Calculated properties

the gas-phase ion-pair formation e⁻ + AlH2(vinyl) → AlH2⁺ + C2H3⁻ + e⁻ by ωB97M-V//ωB97X-D3(BJ) (remark: not checked against measurements) -> thermochemical threshold at 0 K 10.24 eV
gas-phase dissociative ionization e⁻ + Ru(chd) → Ru + chd⁺ + 2 e⁻, chd: 1,3-cyclohexadiene by B2GP-PLYP-D3(BJ)//ωB97X-D3(BJ) (remark: not checked against measurements; an atom's spin-orbit lowering may be too small) -> thermochemical threshold at 0 K 10.63 eV
loss of Cl⁻ from CH2ClBr on gas-phase electron attachment to leave neutral CH2Br by PBE0-D3(BJ)//ωB97X-D3(BJ) (remark: not checked against measurements) -> thermochemical threshold at 0 K -0.18 eV
gas-phase dissociative ionization e⁻ + B(OMe)2 → B(OMe) + OCH3⁺ (rearranged) + 2 e⁻ by ωB97M-V//ωB97X-D3(BJ) (remark: not checked against measurements) -> thermochemical threshold at 0 K 10.62 eV
I-atom loss on electron ionization of gaseous MoCl2I (products: MoCl2⁺ + I + 2 e⁻) by ωB97M-V//ωB97X-D3(BJ) (remark: not checked against measurements) -> thermochemical threshold at 0 K 11.19 eV
gas-phase dissociative electron attachment e⁻ + AlCl2(dmp) → AlCl2 + dmp⁻, dmp: 3-dimethylaminopropyl by r2SCAN-D4//ωB97X-D3(BJ) (remark: not checked against measurements) -> thermochemical threshold at 0 K 4.57 eV
gas-phase dissociative ionization e⁻ + CoCl2(SMe2) → CoCl(SMe2)⁺ + Cl + 2 e⁻ by r2SCAN-D4//ωB97X-D3(BJ) (remark: not checked against measurements) -> thermochemical threshold at 0 K 10.96 eV
gas-phase dissociative electron attachment e⁻ + MoOCl(OEt) → MoCl(OEt)⁻ + O by r2SCAN-D4//ωB97X-D3(BJ) (remark: not checked against measurements) -> thermochemical threshold at 0 K 5.43 eV
the gas-phase dissociative electron attachment e⁻ + GaMe3 → GaMe2 + CH3⁻ by r2SCAN-D4//ωB97X-D3(BJ) (remark: not checked against measurements) -> thermochemical threshold at 0 K 3.11 eV
loss of Br⁻ from RhBr(CO) on gas-phase electron attachment to leave neutral Rh(CO) by PBE0-D3(BJ)//ωB97X-D3(BJ) (remark: not checked against measurements) -> thermochemical threshold at 0 K -0.37 eV
dipolar dissociation (DD) channel e⁻ + OsO2 → O⁻ + [OsO]⁺ + e⁻ (gas phase) by r2SCAN-D4//ωB97X-D3(BJ) (remark: not checked against measurements; a ground state's spin is unsure) -> thermochemical threshold at 0 K 14.17 eV
gas-phase electron-impact dissociative ionization IrS3 + e⁻ → IrS2⁺ (rearranged) + S + 2e⁻ by CCSD(T)//ωB97X-D3(BJ) (remark: not checked against measurements; a large triples correction; a ground state's spin is unsure) -> thermochemical threshold at 0 K 12.75 eV
gas-phase dissociative ionization e⁻ + Se(OH)(OEt) → Se(OH) + OEt⁺ (rearranged) + 2 e⁻ by r2SCAN-D4//ωB97X-D3(BJ) (remark: not checked against measurements) -> thermochemical threshold at 0 K 8.69 eV
the gas-phase ion-pair formation e⁻ + MnCp(NH2) → Mn(NH2)⁺ + Cp⁻ + e⁻ by B2GP-PLYP-D3(BJ)//ωB97X-D3(BJ) (remark: not checked against measurements) -> thermochemical threshold at 0 K 8.64 eV
gas-phase ion-pair formation e⁻ + Ni(dmamp)2 → Ni(dmamp)⁻ + dmamp⁺ (rearranged) + e⁻, dmamp: 1-dimethylamino-2-methyl-2-propoxo by PBE0-D3(BJ)//ωB97X-D3(BJ) (remark: not checked against measurements; a ground state's spin is unsure) -> thermochemical threshold at 0 K 8.73 eV
gas-phase ion-pair formation e⁻ + Me2C=CH2 → CH3C(CH2)2⁺ + H⁻ + e⁻, parent molecule: isobutene by ωB97M-V//ωB97X-D3(BJ) (remark: not checked against measurements) -> thermochemical threshold at 0 K 10.79 eV
the gas-phase dissociative electron attachment e⁻ + Mo(CO)6 → Mo(CO)5⁻ + CO by B2GP-PLYP-D3(BJ)//ωB97X-D3(BJ) (remark: not checked against measurements) -> thermochemical threshold at 0 K -0.19 eV
dipolar dissociation (DD) channel e⁻ + YI2(OH) → I⁻ + [YI(OH)]⁺ + e⁻ (gas phase) by B2GP-PLYP-D3(BJ)//ωB97X-D3(BJ) (remark: not checked against measurements) -> thermochemical threshold at 0 K 7.09 eV
gas-phase ion-pair formation e⁻ + Ge(CH2tBu)Cl3 → GeCl3⁻ + CH2tBu⁺ (rearranged) + e⁻ by B2GP-PLYP-D3(BJ)//ωB97X-D3(BJ) (remark: not checked against measurements) -> thermochemical threshold at 0 K 5.96 eV
gas-phase ion-pair formation e⁻ + Si(SiMe3)F2 → SiF2⁻ + SiMe3⁺ + e⁻ by PBE0-D3(BJ)//ωB97X-D3(BJ) (remark: not checked against measurements) -> thermochemical threshold at 0 K 7.34 eV
Cl-atom loss on electron ionization of gaseous BCl(NH2)2 (products: B(NH2)2⁺ + Cl + 2 e⁻) by r2SCAN-D4//ωB97X-D3(BJ) (remark: not checked against measurements) -> thermochemical threshold at 0 K 11.12 eV
ion-pair production in the gas phase (e + NbCl4(NCO) → NbCl4⁺ + NCO⁻ + e) by r2SCAN-D4//ωB97X-D3(BJ) (remark: not checked against measurements) -> thermochemical threshold at 0 K 7.55 eV
gas-phase dissociative ionization e⁻ + SiEt2Cl → SiEt2⁺ + Cl + 2 e⁻ by PBE0-D3(BJ)//ωB97X-D3(BJ) (remark: not checked against measurements) -> thermochemical threshold at 0 K 11.29 eV
reaction CdH(g) + e⁻ → Cd⁺(g) + H⁻(g) + e⁻ by r2SCAN-D4//ωB97X-D3(BJ) (remark: not checked against measurements) -> thermochemical threshold at 0 K 9.09 eV